DFT results

r²SCAN predicts that an O atom (bonded to 2 Ga and 1 Zn; 3.90 Å from the defect) at an O vacancy (charge +2; the missing O was bonded to 3 Ga and 1 Zn; nearest metals Ga at 2.1 Å, Ga at 2.3 Å, Ga at 2.8 Å, Zn at 2.9 Å and Ga at 3.1 Å) in amorphous gallium zinc oxide with an atomic Ga:Zn ratio of 5:1 (remark: not checked against measurements; a learned potential made the glass; includes a lasting rearrangement of the glass; without the cell's charged background, about 0.2 eV higher per unit of positive charge; with the core hole its sign may differ) has an initial-state oxygen 1s core-electron binding energy minus its mean value in the film without defects of 0.47 eV and an O 1s BE shift (initial state only, same atom, defective minus pristine) of -0.10 eV.

rev-vdW-DF2 gives the reaction NH3* → NH2* + H* on Ni/Si-terminated NiSi(111) (remark: not checked against measurements) a ΔE_rxn (species adsorbed separately) of -0.48 eV.

RPBE//rev-vdW-DF2 gives MoCp(CO)2(NO) adsorbed on Mo(110) (remark: the same calculation in rev-vdW-DF2 missed its lab check on binding energies; some starts fell apart, so it may be short-lived) a ΔG_ads (harmonic approximation, 200 °C, 10 Pa) of -1.92 eV, a ΔG_ads (harmonic approximation, 300 °C, 10 Pa) of -1.57 eV and a ΔG_ads (harmonic approximation, 400 °C, 10 Pa) of -1.23 eV.

RPBE on rev-vdW-DF2 geometries predicts that Zn adatom on a free-standing 1H-NbS2 monolayer containing a single top-layer S vacancy (remark: not checked against measurements; from below, a trap on the path costs more to leave) has a permeation barrier through the sheet from the upper side, relative to the adsorption site where the atom lands of 2.63 eV and an E_a for penetration of the sheet from below, from the landing site of 2.08 eV.

r2SCAN + Boltzmann transport with a constant mean free path predicts that BaPtGe3 in I4mm (r2SCAN structure) (remark: this method missed its lab check; the bands' parts of the mean Hall coefficient nearly cancel, so unequal scattering could change even its sign) has a Hall carrier concentration n_H at 295 K (from the magnitude of the mean R_H) of 4.78 ×10²² cm⁻³ and a Hall mobility per nm of mean free path at 295 K of 0.723 cm2/V·s.

r²SCAN gives the carbon-silicon pair (C_O–Si_Hf) in ordered Hf0.5Zr0.5O2 in Pc (ordered alloy, lowest-energy configuration for each charge state) (remark: not checked against measurements) a minimum eigenvalue of the elastic dipole tensor P(q = -2), electron chemical potential at the VBM (positive for a defect that expands the host) of 5.6 eV, a median eigenvalue of P_ij for q = -2 and E_F = E_v (positive = lattice expansion) of 11.4 eV and a maximum principal elastic dipole, charge -2, E_F − E_VBM = 0 (positive for expansion) of 21.4 eV.

optB88-vdW//r2SCAN+rVV10 gives the reaction O-[C4H12NSi]* + MoCl5 → O-MoCl4* + [C4H12NSi]Cl at a full inhibitor layer of bis(dimethylamino)dimethylsilane (bound by SiMe2(NMe2)2 + H* → SiC4H12N* + C2H7N; 3.1 per nm²), less one molecule per cell, on amorphous Ta2O5 with 4.7 OH per nm² (1.27 nm² cell) (remark: not checked against measurements; one patch of a glass that a learned potential made; other bonds change too; the slab has a lower form) a reaction energy before product desorption, relative to the separated reactants of -0.42 eV and a reaction energy from the separated reactants to the separated products of -0.57 eV.

r2SCAN with HSE06 band edges predicts that an aluminum atom occupying a barium lattice site (Al_Ba) in rhombohedral barium metatitanate (remark: a further charge may be stable; this method missed its lab check) has an only stable charge state of 1 e.

PBEsol ΔSCF on r2SCAN geometries gives an O atom (bonded to 3 Al at 1.76 to 1.89 Å; 3.7 Å into the amorphous Al2O3 from the electrode's outer plane) in a stack of a-Al2O3 with Ru(0001) top and bottom electrodes (remark: atoms' shifts narrowly missed their lab check; one small model of the interface; the stack has a lower, rebuilt form; the shift's zero is unsure by a few tenths of an eV) an O 1s peak shift toward higher binding energy from the average position in a-Al2O3 at 3 to 5.5 Å from the metal surface of 0.34 eV, an initial-state O 1s core-level BE shift (zero at the mean line 3–5.5 Å from the metal in amorphous Al2O3) of 0.36 eV and a total minus initial-state O 1s core-level shift (both relative to the mean line in amorphous Al2O3 at 3 to 5.5 Å from the metal) of -0.02 eV.

r2SCAN+rVV10 predicts that a top Hf atom (originally bonded to 5 F and 1 O) carrying 1 CO on amorphous HfO2 with 6.7 F per nm² (1.19 nm² cell) (remark: a state may be metastable; one patch of a glass that a learned potential made; the surface is metastable, as it has a lower form) has an atoms-in-molecules (AIM) Bader charge of Hf of 2.78 e, a combined Bader charge of the ligands of 0.06 e, a displacement of the Hf atom away from the surface of -0.82 Å, a minimum bond length of the Hf atom to the surface of 1.99 Å and a N_b(Hf–surface), remaining of 7.

GGA-PBEsol gives Ru segregant at the Ti-terminated Cu(111)/TiN(111) coincidence interface (A = 0.66 nm² per solute, coincidence lattice of 4:3 surface meshes, azimuthal rotation 30°, TiN strained by -2.4% and -2.4%) (remark: not checked against measurements; an idealized interface, with no sites tried inside the TiN) a solute binding energy at the most stable site relative to a substitutional site in bulk Cu, negative if bound of -0.92 eV.

HSE06-D3(BJ)//r2SCAN+rVV10 predicts that the reaction AlCl* + F* + HCl(g) → AlCl2* + HF(g) at the added Al atom (originally bonded to 5 F) on α-AlF3(01-12) with one added AlF3 unit (1.92 nm² cell) (remark: not checked against measurements; a state may be metastable) has a reaction energy for uptake of the ligand of 0.37 eV.

RPBE//rev-vdW-DF2 gives AlH(CH3)F adsorbed on Al-terminated RuAl(100) (remark: the same calculation in rev-vdW-DF2 missed its lab check) an E_ad (negative = bound) of -1.77 eV and a ΔE_form (ref. Al(s), CH4(g), HF(g), H2(g)) of -1.98 eV.

RPBE ΔSCF on r2SCAN+rVV10 geometries predicts that a C atom (bonded to H, 2 C and Pt, and to Ir of the surface) of intact adsorbed Pt(MeCp)Me3 on Ir(111)-(2×2) with 0.25 ML of O in fcc sites (adsorbate coverage of 0.98 per nm²) (remark: its lab check passed, but had no case like this) has an E_B(C 1s) (E_F = 0, calibrated to one experimental line) of 284.45 eV.

LDA predicts that Ba4Zr3O10 in the Ruddlesden-Popper structure (stress-free, space group Cmce, the ideal Ruddlesden-Popper cell's axes a ≤ b, single domain at 0 K and fixed strain) (remark: its symmetry isn't settled; one mode may be slightly unstable) has a static relative permittivity ε_r (lowest principal value) of 28.3, an intermediate principal static relative permittivity of 42.6 and a largest eigenvalue of the static dielectric tensor of 55.1.

PBEsol on HSE06 geometries predicts that the hydrogen-nitrogen pair (H_i–N_i) in GaN (gallium mononitride) (charge +1, spin 1/2, about C1 symmetry, nucleus: H with 1 N at 1.03 Å, part of the defect, 1.92 Å from the atom with the most spin) has an isotropic hyperfine constant a of the ¹H nucleus of -12.2 MHz, an axial component b of the ¹H hyperfine tensor (with A∥ = a + 2b) of 8.31 MHz and a net unpaired spin inside the atomic Voronoi polyhedron of 0.014 electrons.

ωB97M-V/SMD//B3LYP-D4 gives the second transition state in the aqueous cleavage of the Si-C bond of Si(OH)3-CH2SiH3 (a cluster model of SiC or SiCO) by OH⁻ with N(CH3)4⁺ (3 further explicit waters, etchant at 1 mol/L, its parts already together, associative path; at this point: Si-C breaks and H transfer) a Wiberg bond index of the Si–C bond to the leaving group of 0.17, an IAO partial charge of the central Si of 1.89 e and a partial charge on the leaving carbon from intrinsic atomic orbital analysis of -1.23 e.

rev-vdW-DF2 gives SiF3I on the Ru/Si-terminated CsCl-type RuSi(110) surface (remark: this method missed its lab check) an E_ad (negative = bound) of -0.52 eV and a formation energy ΔE_f with respect to gaseous HF, SiH4, HI and H2 of -4.95 eV.

r2SCAN+rVV10 predicts that atomic N adsorbed on fluorinated bixbyite Y2O3(111), with 3.1 bridging F per nm² (0.52 adsorbates per nm²) (remark: a bond of the surface opens) has a closest bonding distance of adsorbate N to surface Y of 2.29 Å and a closest bonding distance of adsorbate N to surface O of 1.34 Å.

DD-PBE0 on HSE06 geometries predicts that In on Si's site next to interstitial O in diamond cubic Si in Fd-3m (charge 0, spin 1/2, about Cs symmetry, nucleus: O with 2 Si at 1.62 to 1.64 Å, part of the defect, 1.62 Å from the atom with the most spin) has a Fermi contact hyperfine coupling a_iso of ¹⁷O of -32.3 MHz, an A_dip(¹⁷O) (A∥ = A_iso + 2A_dip) of -6.66 MHz, a quadrupolar coupling constant χ of oxygen-17 of -4.99 MHz and a net unpaired spin inside the atomic Voronoi polyhedron of 0.048 electrons.

LAK ΔSCF on r2SCAN geometries predicts that an O atom (neighbours Ga at 1.82 Å (which has 4 O), Zn at 1.97 Å (5 O), In at 2.03 Å (6 O)) in amorphous indium gallium zinc oxide with an atomic ratio of In:Ga:Zn = 1:3:6 (non-defective cell, melt-quench realization 4) (remark: not checked against measurements; a learned potential made the glass) has a XPS chemical shift ΔE_b of the O 1s level relative to its mean in the defect-free film of -0.22 eV.

PBE0-D3(BJ)//ωB97X-D3(BJ) predicts that the gas-phase dipolar dissociation TaCl4(NSi2H6) + e⁻ → TaCl4⁻ + NSi2H6⁺ (rearranged) + e⁻ (remark: not checked against measurements; a ground state's spin is unsure) has an E_th (thermochemical, 0 K) of 7.91 eV.

ωB97M-V//ωB97X-D3(BJ) gives the electron-induced dipolar dissociation of gaseous MoH2Cl4 into H⁻ and rearranged MoHCl4⁺ (remark: not checked against measurements; unsure, as CCSD(T) disagrees; the neutral has a lower form) an E_th (thermochemical, 0 K) of 8.72 eV.

HISS + transition-state theory with a kT/h prefactor predicts that a regular O atom near the interface of amorphous Al2O3 on β-Ga2O3(-201) (5.4 Å into the amorphous Al2O3 from interface 2, total charge +1, reaction: O-H → H on another O, sought towards the channel's middle) (remark: one path at one site in one model; the reactants have a lower arrangement; not checked against measurements) has a log10 of the zero-point-energy-corrected forward reaction frequency in Hz (s⁻¹) at 125 °C of 5.7 and a log10 of the zero-point-energy-corrected forward reaction frequency in Hz (s⁻¹) at 400 °C of 8.9.